DFT results

When a substitutional arsenic impurity at the phosphorus site (As_P) (site 2 of 2) in LiTiP2O7 (space group P2_1, no. 4) (1-in-8 replacement) is calculated with GGA-PBEsol, the substitutional energy is 2.36 eV.
We ran r2SCAN+rVV10 on a zinc dopant on a boron site in monoclinic SrYBS4 (space group #11) (1 in 4) and found that its substitutional energy is 0.70 eV.
We ran MACE-MPA-0 (machine-learned potential) on B substituting for N (site 3 of 3) in Hf3Zr2TiN6 (space group P-3m1) (1 in 24) and found that its substitutional energy is 1.94 eV.
When a substitutional arsenic impurity at the germanium site (As_Ge) (8-fold site) in Y4Ni2SnGe4 (space group P-1, no. 2) (1-in-12 replacement) is calculated with SG4 (remark: doubtful: it includes the strain energy of another functional's geometry), the substitutional energy is -0.41 eV.
When a substitutional strontium impurity at the lanthanum site (Sr_La) in La2RhPt3Si4 (space group C222, no. 21) (1-in-6 replacement) is calculated with r²SCAN, the substitutional energy is 1.02 eV.
When a substitutional titanium impurity at the plutonium site (Ti_Pu) in PuCl3 (space group P6_3/m, no. 176) (1-in-6 replacement) is calculated with PET-OMat-S (machine-learned potential) (remark: doubtful: it relaxed to a cell whose proportions differ from the given one's by over 8%), the substitutional energy is 2.49 eV.
When a substitutional arsenic impurity at the tellurium site (As_Te) (next to 3 Bi and 3 Ge) in hexagonal Ge2Bi2Te5 (1-in-20 replacement) is calculated with SevenNet-0 (machine-learned potential) (remark: doubtful: it includes the strain energy of another functional's geometry), the substitutional energy is 0.76 eV.
We ran GGA-PBEsol on a substitutional sulfur impurity at the nitrogen site (S_N) (site 3 of 4) in HfTi5N6 (space group P4/mmm, no. 123) (1-in-24 replacement) and found that its substitutional energy is 2.51 eV.
When Tl substituting for In in Hf2Au2In (space group P42/mnm) (1 in 8) is calculated with GGA-PBEsol, the substitutional energy is 0.61 eV.
We ran HSE on a substitutional tin impurity at the titanium site (Sn_Ti) in CuTi2Te4 (space group I4_1/amd, no. 141) (1-in-8 replacement) (remark: doubtful: it includes the strain energy of another functional's geometry) and found that its substitutional energy is 1.35 eV.
We ran optB88-vdW on a substitutional silicon impurity at the gallium site (Si_Ga) in Ba2Mg2Ga (space group P-1, no. 2) (1-in-6 replacement) (remark: doubtful: it includes the strain energy of another functional's geometry) and found that its substitutional energy is 0.38 eV.
When a substitutional tellurium impurity at the selenium site (Te_Se) in Y5SnSe4 (space group I4/m, no. 87) (1-in-12 replacement) is calculated with MACE-MPA-0 (machine-learned potential), the substitutional energy is 0.91 eV.
When Ni substituting for Ag in AgTaCl6 (space group R-3) (1 in 4) is calculated with HSE (remark: doubtful: it includes the strain energy of another functional's geometry), the substitutional energy is -0.33 eV.
When a substitutional sulfur impurity at the fluorine site (S_F) (next to 1 Sn) in Rb2PbSnF6 (space group R3, no. 146) (1-in-24 replacement) is calculated with GGA-PBEsol (remark: doubtful), the substitutional energy is 3.51 eV.
We ran PET-OMAD-S (machine-learned potential) on a substitutional tungsten impurity at the niobium site (W_Nb) (5-fold site) in Ba2Nb5O9 (space group P4/mmm, no. 123) (1-in-10 replacement) and found that its substitutional energy is 1.85 eV.
We ran r²SCAN on Ga substituting for Al in La2PtAl (space group R3m) (1 in 8) and found that its substitutional energy is -0.23 eV.
When a substitutional lanthanum impurity at the barium site (La_Ba) in Ba2SrAu (space group P4/mmm, no. 123) (1-in-16 replacement) is calculated with r²SCAN, the substitutional energy is 0.22 eV.
When Sn substituting for Si in Ge9Si (space group I-4) (1 in 4) is calculated with PBEsol+D3(BJ), the substitutional energy is 0.19 eV.
When a substitutional sodium impurity at the gallium site (Na_Ga) in B1 GaN (1-in-27 replacement) is calculated with rev-vdW-DF2 (remark: doubtful: it includes the strain energy of another functional's geometry), the substitutional energy is 1.54 eV.
We ran r2SCAN-L on Hg substituting for Al (site 3 of 3) in La2CoAl8 (space group Cmmm) (1 in 24) (remark: doubtful: the cell isn't fully relaxed) and found that its substitutional energy is 0.92 eV.
When a substitutional tin impurity at the indium site (Sn_In) (site 1 of 7) in In7As2Sb5 (space group P1, no. 1) (1-in-14 replacement) is calculated with SCAN+rVV10 (remark: doubtful: it includes the strain energy of another functional's geometry), the substitutional energy is 0.71 eV.
When a substitutional hafnium impurity at the tungsten site (Hf_W) in WMo5Co7 (space group R3m, no. 160) (1-in-4 replacement) is calculated with SevenNet-0 (machine-learned potential), the substitutional energy is -0.47 eV.
When P substituting for N in Ga7N3As4 (space group R3) (1 in 6) is calculated with HSE, the substitutional energy is -0.59 eV.
When a substitutional indium impurity at the iridium site (In_Ir) in Ba4IrO6 (space group R-3c, no. 167) (1-in-4 replacement) is calculated with GGA-PBEsol, the substitutional energy is -1.80 eV.
We ran MS-PBEl on a substitutional germanium impurity at the silicon site (Ge_Si) (4-fold site) in La2Au4GaSi3 (space group P-4m2, no. 115) (1-in-12 replacement) (remark: doubtful: it includes the strain energy of another functional's geometry) and found that its substitutional energy is -0.24 eV.
We ran r2SCAN+rVV10 on Cl substituting for P in TaP (space group I41md) (1 in 18) (remark: doubtful) and found that its substitutional energy is 2.02 eV.
We ran GGA-PBEsol on a substitutional gallium impurity at the zinc site (Ga_Zn) (site 2 of 3) in CdZnSSe (space group Pmm2, no. 25) (1-in-6 replacement) and found that its substitutional energy is 1.22 eV.
We ran LDA on a substitutional platinum impurity at the nickel site (Pt_Ni) in CuAl2-type Ta2Ni (space group I4/mcm, no. 140) (1-in-8 replacement) (remark: doubtful: it includes the strain energy of another functional's geometry) and found that its substitutional energy is -0.52 eV.
When a substitutional nitrogen impurity at the oxygen site (N_O) in CaOF (space group C2/m, no. 12) (1-in-8 replacement) is calculated with HSE, the substitutional energy is 3.17 eV.
When a substitutional indium impurity at the gold site (In_Au) in PtAu2Zn (space group P4/mmm, no. 123) (1-in-16 replacement) is calculated with r²SCAN, the substitutional energy is -0.36 eV.
When a substitutional sodium impurity at the magnesium site (Na_Mg) in Mg2ZrO4 (space group I4_1/amd, no. 141) (1-in-8 replacement) is calculated with GGA-PBEsol, the substitutional energy is 4.63 eV.
We ran OFR2 on a substitutional copper impurity at the silver site (Cu_Ag) in Ca2Ag6Zn (space group P-3m1, no. 164) (1-in-18 replacement) (remark: doubtful: it includes the strain energy of another functional's geometry) and found that its substitutional energy is 0.29 eV.